Calculations on a neutral Zn-on-Ru antisite in RuZnSn4 (I4/mcm) (24-atom cell) with PBEsol yield an average DOS within approximately ±0.4 eV of the Fermi level of 0.424 states/eV per atom. Calculations on Tc substituting for Re in NiRe2O8 (P-3m1) (1 in 6) with r²SCAN+rVV10 yield a total spin moment per cell of 6 Bohr magnetons and a maximum atom-resolved spin moment of 1.701 Bohr magnetons. Calculations on Pb4S3Se(010) (P21/m) (6.3 Å film) with PBEsol yield an ionization potential (IP) of 4.51 eV. With PBEsol+D3(BJ), we obtain for a neutral Mg-on-Cd antisite (site 1 of 2) in MgCdS2 (P3m1) (32-atom cell, from the pure elements) an E_form of -1.68 eV. Calculations on NiSb7Te6 (P1) (middle pair) with HSE06 (remark: doubtful: it includes the strain energy of another functional's geometry) yield a binding energy Eb of the defect pair (negative for attraction) of -1.046 eV. With r2SCAN, we obtain for Fe2CoPd3(101) (P4/mmm) (10.3 Å film) an E_vac − EF of 4.32 eV. Calculations on Ca2SnSe4(010) (Pbam) (5.8 Å film) with r²SCAN+SOC yield an E_vac − E_CBM of 4.04 eV. With vdW-DF3-opt2, we obtain for a neutral Se-on-Pt antisite (site 1 of 3) in Pt5Se8Te2 (P-3m1) (45-atom cell, from the pure elements) (remark: doubtful: it includes the strain energy of another functional's geometry) an E_form of 1.14 eV. With rVV10, we obtain for a neutral Te-site vacancy (site 1 of 6) in HfZrTiTe6 (P3m1) (36-atom cell) an average DOS within approximately ±0.4 eV of the Fermi level of 0.518 states/eV per atom. Calculations on Cu2MoBr6 (R-3) with r²SCAN+rVV10 yield a volume per atom of 25.5 Å³ per atom. Calculations on MgCd3HgTe5(010) (Cm) (6.9 Å film) with HSE06 yield a calculated band-gap energy of 2.23 eV. Calculations on neutral H at an interstitial site in Fr2AgSbCl6 (Fm-3m) (30-atom cell) with DD-RSH-CAM yield a calculated maximum gap around the Fermi energy of 3.350 eV, a calculated HOMO-LUMO gap of 3.350 eV, a total spin moment per cell of 1 Bohr magnetons and a maximum atom-resolved spin moment of 0.842 Bohr magnetons. Calculations on the (100) surface of Ra2MgF6 (I4/mmm) (4.1 Å film) with HSE12 (remark: doubtful: it includes the strain energy of another functional's geometry) yield a γ_surf of 0.36 J/m². With r2SCAN, we obtain for a Cd-on-Y substitution (site 2 of 2) in YInO3 (yttrium indium oxide) (P63cm) (1 in 6) an a of 6.287 Å, a lattice parameter c of 12.32 Å, a ⟨dNN⟩ (dopant site, 7-fold coordination) of 2.431 Å and a relative change in volume per atom of 0.071 %. Calculations on a Ca-on-La substitution in La2Ni2GeAs (P-6m2) (1 in 8) with PBEsol+DMFT yield a largest long-lived d-shell local moment in the paramagnetic state of 0.091 Bohr magnetons and a maximum instantaneous local moment of a d shell of 1.017 Bohr magnetons. With r2SCAN, we obtain for a Co-on-Nb substitution in NbAu2 (P6/mmm) (1 in 9) (remark: doubtful) a total spin moment per cell of 2.608 Bohr magnetons.